We ran r2SCAN on inverse spinel Zn2SnO4 (#74) and found that its density is 6.420 g/cm³, its mean distance to the nearest neighbour is 2.016 Å, its lattice constant a is 5.996 Å, its lattice constant b is 6.236 Å, its lattice constant c is 8.674 Å and its mean distance from the Zn site to its first shell of neighbours is 2.070 Å. Measurements on Zn2SnO4 (spinel, Fd-3m) find a density of 6.393 g/cm³ (X-ray density).

When CuAg2C3N3SeS2 (#8) is calculated with r2SCAN, the density is 3.221 g/cm³, the mean distance to the nearest neighbour is 1.533 Å, the lattice constant a is 7.259 Å, the lattice constant b is 12.43 Å, the lattice constant c is 6.168 Å and the β of the conventional cell is 112.0 °.

We ran HSE06 on Ga2Al2As2PSb (P2) and found that its density is 4.336 g/cm³, its mean distance to the nearest neighbour is 2.451 Å, its lattice constant a is 5.746 Å, its lattice constant b is 5.747 Å, its lattice constant c is 5.752 Å and its β of the conventional cell is 90.03 °.

When Sb4Al3PAs6 (#160) is calculated with r2SCAN, the density is 4.103 g/cm³, the mean distance to the nearest neighbour is 2.533 Å, the lattice constant a is 3.947 Å, the lattice constant c is 94.35 Å and the mean distance from the Sb site to its 4 nearest neighbours is 3.010 Å.

When P2SSe2 (#12) is calculated with r2SCAN+D3(BJ), the density is 3.797 g/cm³, the mean distance to the nearest neighbour is 2.250 Å, the lattice constant a is 13.59 Å, the lattice constant b is 3.502 Å, the lattice constant c is 9.275 Å and the β of the conventional cell is 93.27 °.

When SrCu2Te2 (I4/mmm) is calculated with HSE06, the density is 6.264 g/cm³, the mean distance to the nearest neighbour is 2.847 Å, the lattice constant a is 4.189 Å, the lattice constant c is 14.20 Å and the mean distance from the Te site to its 4 nearest neighbours is 2.683 Å.

When Ca2LaP2 (#166) is calculated with r2SCAN+D3(BJ), the density is 2.913 g/cm³, the mean distance to the nearest neighbour is 2.866 Å, the lattice constant a is 4.234 Å, the lattice constant c is 30.95 Å and the mean distance from the P site to its 6 nearest neighbours is 2.923 Å.

We ran r2SCAN on Rh3In (#221) and found that its density is 11.65 g/cm³, its mean distance to the nearest neighbour is 2.773 Å, its lattice constant a is 3.922 Å and its mean distance from the Rh site to its 12 nearest neighbours is 2.773 Å.

We ran HSE06 on GaNbO4 (#216) and found that its density is 2.530 g/cm³, its mean distance to the nearest neighbour is 1.819 Å, its lattice constant a is 8.411 Å and its mean distance from the Ga site to its 4 nearest neighbours is 1.819 Å.

When BaSn2 (#194) is calculated with r2SCAN, the density is 5.738 g/cm³, the mean distance to the nearest neighbour is 3.135 Å, the lattice constant a is 4.685 Å, the lattice constant c is 11.41 Å and the mean distance from the Sn site to its 10 nearest neighbours is 3.707 Å.

We ran PBEsol on TaNiB4 (#65) and found that its density is 9.439 g/cm³, its mean distance to the nearest neighbour is 1.869 Å, its lattice constant a is 7.057 Å, its lattice constant b is 8.989 Å, its lattice constant c is 3.138 Å and its mean distance from the Ta site to its 14 nearest neighbours is 2.519 Å.

When MoNi2Ru (#123) is calculated with r2SCAN, the density is 10.44 g/cm³, the mean distance to the nearest neighbour is 2.574 Å, the lattice constant a is 2.574 Å, the lattice constant c is 7.551 Å and the mean distance from the Ru site to its 12 nearest neighbours is 2.578 Å.

We ran PBEsol on Ca6Mg3Ag2Au (#65) and found that its density is 3.754 g/cm³, its mean distance to the nearest neighbour is 3.179 Å, its lattice constant a is 5.174 Å, its lattice constant b is 15.55 Å, its lattice constant c is 7.981 Å and its mean distance from Au to its 8 nearest neighbours is 3.104 Å.

We ran r2SCAN on LiSrZrAu (#216) and found that its density is 6.740 g/cm³, its mean distance to the nearest neighbour is 3.129 Å, its lattice constant a is 7.225 Å and its mean distance from the Sr site to its 8 nearest neighbours is 3.129 Å.

When HRhO2 (Pmn21) is calculated with r2SCAN+D3(BJ), the density is 6.040 g/cm³, the mean distance to the nearest neighbour is 1.506 Å, the lattice constant a is 3.081 Å, the lattice constant b is 6.026 Å, the lattice constant c is 4.025 Å and the mean distance from the O site to its first shell of neighbours is 1.834 Å.

When CaZnGeH (#129) is calculated with r2SCAN, the density is 4.554 g/cm³, the mean distance to the nearest neighbour is 2.427 Å, the lattice constant a is 4.031 Å, the lattice constant c is 8.037 Å and the mean distance from the Zn site to its 4 nearest neighbours is 2.549 Å.

We ran HSE06 on SrBaNH (#160) and found that its density is 4.577 g/cm³, its mean distance to the nearest neighbour is 2.686 Å, its lattice constant a is 3.882 Å, its lattice constant c is 20.01 Å and its mean distance from the Ba site to its 6 nearest neighbours is 2.894 Å.

When ordered Hg0.75Zn0.25S (#160) is calculated with r2SCAN, the density is 6.790 g/cm³, the mean distance to the nearest neighbour is 2.467 Å, the lattice constant a is 4.077 Å, the lattice constant c is 40.53 Å and the mean distance from the S site to its 4 nearest neighbours is 2.512 Å.

When SnSe (#186) is calculated with r2SCAN+rVV10, the density is 5.708 g/cm³, the mean distance to the nearest neighbour is 2.731 Å, the lattice constant a is 4.043 Å, the lattice constant c is 16.25 Å and the mean distance from the Sn site to its 3 nearest neighbours is 2.731 Å. As measured, SnSe (orthorhombic, Pnma) has a density of 6.174 g/cm³.

When FeCoSn3Si (#5) is calculated with PBEsol, the density is 8.423 g/cm³, the mean distance to the nearest neighbour is 2.606 Å, the lattice constant a is 5.266 Å, the lattice constant b is 8.743 Å, the lattice constant c is 5.002 Å and the β of the conventional cell is 121.3 °.

We ran r2SCAN on ordered Ga2Te2.5S0.5 (#8) and found that its density is 4.779 g/cm³, its mean distance to the nearest neighbour is 2.498 Å, its lattice constant a is 13.22 Å, its lattice constant b is 7.616 Å, its lattice constant c is 7.590 Å and its β of the conventional cell is 120.3 °.

When Hf2PtH2 (#139) is calculated with r2SCAN, the density is 14.67 g/cm³, the mean distance to the nearest neighbour is 2.233 Å, the lattice constant a is 3.230 Å, the lattice constant c is 12.02 Å and the mean distance from the Pt site to its 20 nearest neighbours is 3.148 Å.

We ran r2SCAN on ordered CsNa0.5Li0.5Se (#115) and found that its density is 3.965 g/cm³, its mean distance to the nearest neighbour is 3.120 Å, its mean distance from Na to its 4 nearest neighbours is 2.840 Å and its mean distance from Li to its 4 nearest neighbours is 2.840 Å.

We ran r2SCAN on ordered Mg0.2Cd0.8Se0.2Te0.8 (#44) and found that its density is 5.255 g/cm³, its mean distance to the nearest neighbour is 2.778 Å, its lattice constant a is 4.574 Å, its lattice constant b is 4.575 Å, its lattice constant c is 32.12 Å and its mean distance from the Cd site to its 4 nearest neighbours is 2.796 Å.